Computed values

crystal, symmetry, case, functional, computed band gap [eV]
Cd4SSe2Te, #156, -, hybrid DFT (HSE06), 0.89
silver(II) sulphate (AgSO4), #2, -, OFR2, 0.00
NaPCO, #148, -, hybrid DFT (HSE06), 4.04
Li-Ba-Al-Bi compound LiBaAlBi2, #119, -, DFT (r2SCAN), 0.27
scandium indium gallium nitride (ScIn3GaN5), #160, -, DFT (r2SCAN), 0.77
Sr2NbO4, I4/mmm, "+2% uniaxial strain along [110], other dimensions held", OFR2, 0.00
Cd6SeTe5, #115, with the lattice vectors of Hg6SeTe5, B3PW91, 1.74
Hf2ZrAl3, Cmmm, on the lattice of Hf2ZrIn3, DFT (LDA), 0.00
Au2CdSiSe3Te, Cm, -, CAM-B3LYP, 3.06
stannite-type Cu2CdGeTe4, -, at a pressure of 1.5 GPa, hybrid DFT (HSE06), 0.79
Zr3S2Se4, #164, +1% isotropic strain within the (0001) plane, HSE06+D3(BJ), 0.83
indium lutetium aluminum sulfide (In2LuAlS6), #146, -, DFT (LDA), 1.62